r2SCAN+rVV10 gives an isolated slab with 10 metal-atom layers built from bulk ferroelectric Pca21 ZrO2 in the (111) orientation (polar axis c, bare) (remark: not checked against measurements) an energy of the crystal that it was cut from relative to the bulk monoclinic (P21/c) phase of 34.8 meV per cation and a vacuum level at the polarization's positive face minus that at its negative face of -3.30 eV.
DFT (r2SCAN) predicts that In on Ga's site next to interstitial Ga in β-Ga2O3 in C2/m (charge +1, on the Ga site with 6 O at 1.94 to 2.07 Å, atom: O with 3 Ga at 1.86 to 2.04 Å and 1 In at 2.20 Å, 2.0 Å from the defect) has a Bader charge of O (ground state) of -1.30 e and a change in the Bader charge of O (from the perfect crystal) of 0.01 e.
scalar-relativistic MP2 gives an isolated K⁰–Ta⁰ atom pair (lowest electronic state found, classical scattering by the repulsive part of the potential, by centre-of-mass energy) (remark: not checked against measurements; less sure, as one determinant describes the pair poorly) a momentum-transfer cross section (at 100 eV) of 4.29 Å², a momentum-transfer cross section (at 300 eV) of 2.62 Å² and a momentum-transfer cross section (at 1000 eV) of 1.42 Å².
hybrid DFT (HSE06) gives an N vacancy near the interface of Si3N4 deposited on the polar faces of GaN (3.3 Å into the GaN from interface 2, the N face, (000-1), of GaN against Si3N4, at a site bonded to 4 Ga) (remark: one site in one model; this method missed its lab check) a transition level above valence band of GaN (+3/+1) of 0.66 eV, a transition level below conduction band of GaN (+3/+1) of 2.55 eV, a transition level above valence band of amorphous Si3N4 (+3/+1) of 0.39 eV, a transition level below conduction band of amorphous Si3N4 (+3/+1) of 4.05 eV, a transition level above valence band of GaN (+1/0) of 2.91 eV and a transition level below conduction band of GaN (+1/0) of 0.30 eV.
DFT-PBEsol gives the coincidence interface of tetragonal WSi2(110) with Ti-terminated TiN(111) (matched at 4:9 surface cells, rotated by 0.2°, TiN strained by 1.2% and 0.4%) (remark: the same calculation in r2SCAN missed its lab check; an idealized interface; its electronic or magnetic state is unsure) a work of adhesion of 4.66 J/m².
r2SCAN+rVV10 predicts that the band of the rock of CH3 bonded to C (mixed with the C-C stretch of CH3 bonded to C; the 3rd highest in wavenumber of 4 such; 5 modes per cell) at the reacting site after the step Hf(NEtMe)4 → Hf(NEtMe)3* + NEtMe* on clean β-Si3N4(0001) surface (1.5 nm² cell) (remark: such values missed their lab check in r2SCAN+rVV10; the product may have lower forms) has a harmonic wavenumber (intensity-weighted mean) of 1034 cm-1.
hybrid DFT (HSE06) gives an O vacancy with added F near the interface of amorphous SiO2 on amorphous InGaZnO4 (model 2) (6.6 Å into the amorphous InGaZnO4 from interface 1) (remark: one site in one model) a net spin moment (charge state +1) of 0.00 μB, a length of the F atom's shortest bond, to Ga (charge state +1) of 1.972 Å and an intrinsic atomic orbital (IAO) charge of the F atom (charge state +1) of -0.47 e.
DFT (r2SCAN) predicts that an O atom (bonded to 2 Ga and 1 Zn at 1.83 to 2.01 Å) in low-density amorphous InGaZnO4 (5.53 g/cm³) (defect-free, quenched sample 1) (remark: such values missed their lab check; a learned potential made the glass) has a quadrupole coupling C_Q of ¹⁷O of 5.34 MHz and a field-gradient asymmetry η of 0.64.
RPBE at r2SCAN's lattice predicts that Si on C's site next to interstitial H in 4H-SiC in P63mc (4H polytype, charge +1, Cs symmetry, local vibrational mode: the 3rd highest of 3, mostly of atoms other than the defect's H, in a phonon gap) (remark: its lab check passed, but had no case like this) has a harmonic wavenumber of 672 cm-1.
ωB97X-D3(BJ) gives gaseous SnOCl2 (name: dichlorooxotin) a harmonic wavenumber (mode 1 of 6 in ascending order) of 124 cm-1, a harmonic wavenumber (mode 2 of 6 in ascending order) of 140 cm-1, a harmonic wavenumber (mode 3 of 6 in ascending order) of 148 cm-1, a harmonic wavenumber (mode 4 of 6 in ascending order) of 402 cm-1, a harmonic wavenumber (mode 5 of 6 in ascending order) of 404 cm-1 and a harmonic wavenumber (mode 6 of 6 in ascending order) of 865 cm-1.
ωB97M(2) with measured sublimation enthalpies predicts that the reaction Mo(C6H6)(CO)3(g) + 3/2 H2O2(g) → Mo(s) + C6H6(g) + 3 CO2(g) + 3/2 H2(g) (remark: the same calculation in ωB97M-V missed its lab check) has a reaction enthalpy at 298 K of -5.61 eV.
B3LYP-D4/C-PCM gives the second transition state (TS2) for breaking the Si-N bond of the Si3N4 model cluster Si(NHSiH3)2F-NHSiH3 with H3PO4 in water (3 further explicit waters, etchant at 1 mol/L, associative path; at this point: H transfer) a Si-N distance (bond to the leaving group) of 1.751 Å and a magnitude of the imaginary frequency of 569 cm-1.
B2GP-PLYP-D3(BJ)//ωB97X-D3(BJ) gives the gas-phase ion-pair formation e⁻ + SeMe(iPr) → SeMe⁻ + iPr⁺ + e⁻ (remark: not checked against measurements) a thermochemical threshold energy at 0 K of 8.15 eV.
transition-state theory on rev-vdW-DF2//r2SCAN+rVV10 gives MoCl5 adsorbed on a full inhibitor layer of 3-hexyne (bound by hexyne + H* → C6H11*; 2.7 per nm²), less one molecule per cell, on a-TiO2 with a surface OH coverage of 4.1 per nm² (1.46 nm² cell, gas at 10 Pa) (remark: not checked against measurements; one patch of a glass that a learned potential made; with estimated vibrations) a log10 of the equilibrium fractional coverage by the intact molecule, ignoring reactions (400 °C) of -4.3.
rev-vdW-DF2 gives Cu_Si in PtSi(011) (Si termination, depth 5.1 Å) (axes b < a < c) a height of Cu above the clean surface's top atoms of -5.10 Å, a displacement of Cu from the lattice site of 0.06 Å, a distance from Cu to the nearest Pt of 2.55 Å, a distance from Cu to the nearest Si of 2.74 Å, a Bader charge of Cu of 0.21 e and a largest displacement of a host atom of 0.20 Å.
rev-vdW-DF2 predicts that the reaction Al(C2H5)2(acac)* → Al(C2H5)(acac)* + C2H5* on Al/Ni-terminated NiAl(110) (acac: acetylacetonate) (remark: this method puts whole depositions too far uphill) has a reaction energy (each species adsorbed separately) of -0.08 eV.
HSE06 on r2SCAN geometries predicts that an O atom (bonded to 4 Zn; 3.35 Å from the defect) at an O vacancy (charge +2; the missing O was bonded to 1 Ga and 2 Zn; nearest metals Zn at 2.3 Å, Zn at 2.6 Å, Zn at 2.7 Å, Zn at 2.7 Å and Ga at 3.1 Å) in amorphous Ga-Zn oxide (Ga:Zn = 1:5) (remark: such values missed their lab check; a learned potential made the glass; includes a lasting rearrangement of the glass) has a quadrupole coupling C_Q of ¹⁷O of 2.54 MHz.
scalar-relativistic r2SCAN gives an isolated pair of neutral Zn and Tc atoms (lowest electronic state found, spin-unrestricted) an expectation value of S² (0.3 Å apart) of 0.76, an expectation value of S² (0.35 Å apart) of 0.76, an expectation value of S² (0.4 Å apart) of 0.76, an expectation value of S² (0.45 Å apart) of 0.76, an expectation value of S² (0.5 Å apart) of 0.76 and an expectation value of S² (0.6 Å apart) of 0.76.
ωB97M-V/SMD//B3LYP-D4 gives Si–O bond cleavage in the aluminum silicate cluster model Si(OH)3–OAl(OH)2(H2O) by F⁻ in aqueous solution (3 further explicit waters, etchant at 1 mol/L, an alternative to the lowest path found, associative path) (remark: this method missed its lab check; the metal has fewer neighbors than in many solids, so may react far more easily than its film; the metal may hold too few waters; forms with a further bridge, which can be much lower, were left out) a Gibbs energy barrier at 25 °C (largest rise from the reactants or any minimum reached first) of 70.5 kJ/mol.
PBE0-D3(BJ)//ωB97X-D3(BJ) gives the gas-phase ion-pair formation e⁻ + AlMe2(tBu) → AlMe(tBu)⁺ + CH3⁻ + e⁻ (remark: not checked against measurements) a thermochemical threshold energy at 0 K of 9.46 eV.
optB88-vdW on rev-vdW-DF2 geometries predicts that an ordered monolayer of the thiol C2H6S (R-SH → RS* + ½ H2, R = ethyl) on bare Au(111) surface (3.92 molecules per nm², 2 per cell) (remark: this kind of calculation missed its lab check; without the metal adatoms that real thiolates bind; such changes were mostly too negative; noisy by about 0.05 eV; without the herringbone reconstruction) has a change in work function on coating of -1.34 eV.
RPBE//rev-vdW-DF2 predicts that NH adsorbed on Al-terminated theta-CuAl2(001) (remark: the same calculation in rev-vdW-DF2 missed its lab check) has a formation energy (against NH3(g) and H2(g)) of -0.96 eV.
DFT-PBEsol predicts that the band of the bend of SiH bonded to three Si (4 modes per cell) at the reacting site before the step O-H* + MoO2Cl2 → O-MoO2Cl* + HCl on Si(100)-(2×1) with 0.5 ML OH and 0.5 ML H (one of each on every dimer, OH all on one side of the row) (1.2 nm² cell) has a harmonic wavenumber (intensity-weighted mean) of 577 cm-1.
DFT (r2SCAN) gives P incorporated on an interfacial Al lattice site in a commensurate Al3Sc(111)/Ti(0001) heterostructure (one solute atom per 0.87 nm², matched at 1:4 surface cells, rotated by 0°, Ti strained by -1.6% and -1.6%) (remark: not checked against measurements; an idealized interface, with no sites tried inside the Ti; a lower structure may exist; a lower, rearranged form isn't counted; the conductor would break within itself first) a free-surface segregation energy from a substitutional site in bulk Al3Sc (negative if bound) (solute on the Ti fracture surface) of -1.33 eV.
PBEsol at r2SCAN's lattice predicts that the nitrogen–magnesium complex (N_O–Mg_Hf) in m-hafnium oxide (charge 0, at a 3-fold site of O, C1 symmetry, local vibrational mode: the only one, mainly a stretch of O-N) (remark: its lab check passed, but had no case like this) has a harmonic wavenumber of 1054 cm-1.
LC-ωPBE-D3(BJ)/SMD//B3LYP-D4 gives the aqueous reaction CH3C(O)OOH + SiH(OH)(PH2)(SiH3) → CH3COOH + Si(OH)2(PH2)(SiH3) (undissociated molecules at 1 mol/L in pure water, no explicit solvent) (remark: checked against only a few measurements) a Gibbs energy of reaction at 25 °C of -441.5 kJ/mol.
r2SCAN-D4/SMD//B3LYP-D4 predicts that the aqueous cleavage of the Si-N bond of Si(NH2)2F-NHSiH3 (a cluster model of silicon nitride) by OH⁻ (3 further explicit waters, etchant at 1 mol/L, associative path) (remark: this method missed its lab check) has a Gibbs energy of the reactant complex relative to the separated reactants (25 °C) of 25.2 kJ/mol, a Gibbs energy of the first transition state relative to the separated reactants (Si-O forms, 25 °C) of 47.8 kJ/mol, a Gibbs energy of the first intermediate relative to the separated reactants (adduct, 25 °C) of -9.0 kJ/mol, a Gibbs energy of the second transition state relative to the separated reactants (H transfer, 25 °C) of 20.3 kJ/mol, a Gibbs energy of the second intermediate relative to the separated reactants (adduct, 25 °C) of 19.6 kJ/mol and a Gibbs energy of the third transition state relative to the separated reactants (Si-N breaks and H transfer, 25 °C) of 20.5 kJ/mol.
RPBE gives the Lu-Ru compound LuRu in Pm-3m (remark: not checked against measurements) a squared Drude plasma energy of 47.2 eV².
rev-vdW-DF2 predicts that the elementary step cyclo[CH(SiH)CHCHCHCH]_ads → Cp_ads + SiH_ads at the silicon-terminated NiSi2(111) surface (remark: not checked against measurements) has a reaction energy (each species adsorbed separately) of 0.23 eV.
PBEsol ΔSCF on r2SCAN+rVV10 geometries gives a C atom (in C3H9O3Si; bonded to 3 H and Si; one of 2 alike) of the adsorbed product of the step O-SiMe3* + O3 → O-SiMe2(CH2-OOOH)* (earlier: SiMe3(NMe2) binds at O-H and loses NMe2 as HNMe2) on hydroxylated α-cristobalite SiO2(101) (single silanols, 4.9 OH/nm²) (coverage 0.61 per nm²) (remark: not checked against measurements; the product may have lower forms) a core-level C 1s binding-energy shift (relative to C bonded to 3 H and Si in gaseous SiMe3(NMe2)) of -0.06 eV.
rev-vdW-DF2//r2SCAN+rVV10 gives the reaction SiMe3(NMe2) → C5H14NSi* + H* (by C-H scission; SiMe3(NMe2) = (dimethylamino)trimethylsilane) on bare Ir(111) (1.02 nm² cell) (remark: not checked against measurements) a reaction energy (from the separated reactants to the adsorbed products, with the surface annealed) of -1.47 eV.
ωB97X-D3(BJ) predicts that the oxidative addition reaction RhCl(CO) + CH3OH → RhH(CH3O)Cl(CO) in the gas phase has a Hirshfeld charge on the Rh in the first reactant of 0.40 e, a O-H distance (reacting bond in the second reactant) of 0.96 Å, a O-H Mayer bond order (reacting bond in the second reactant) of 0.98 and a Hirshfeld charge on the O in the second reactant of -0.26 e.